{"compound": "ring-opening step cyclo[C(CH)CHCHCHCH]* -> CHCHCHCHCCH* on the Ir(100) surface", "method": "optB88-vdW//rev-vdW-DF2", "remark": "not checked against measurements", "reaction energy relative to isolated adsorbed species, without coadsorbate interactions [eV]": -0.37}
{"compound": "the reaction CHCHCHCHCHCHO* + O* → CHCHCCHCHCHO* + OH* on Rh(100)", "method": "r²SCAN+rVV10//rev-vdW-DF2", "remark": "not checked against measurements", "reaction energy relative to isolated adsorbed species, without coadsorbate interactions [eV]": -0.32}
{"compound": "amorphous SiO2 surface bearing 4.1 OH groups per nm²", "system": "reaction O-H* + O-Co(iPr-amd)* → (O)2Co* + HiPr-amd (later ligand exchange; following O-H* + Co(iPr-amd)2 → O-Co(iPr-amd)* + HiPr-amd; the grafted Co is bonded to one O of the surface; iPr-amd = N,N'-diisopropylacetamidinato), surface cell area 1.45 nm²", "method": "rev-vdW-DF2//r²SCAN+rVV10", "remark": "not checked against measurements; its electronic state is in doubt; one patch of a glass that a learned potential made; the initial surface has a lower form; the reference surface isn't in its lowest form", "energy of reaction to the separated products, best of the sites examined [eV]": 1.26}
{"compound": "cleavage of CH3N* into CH2N* + H* on a D0₂₃ ZrAl3(110) slab terminated by Al", "method": "rev-vdW-DF2", "remark": "not checked against measurements", "reaction energy relative to isolated adsorbed species, without coadsorbate interactions [eV]": 0.23}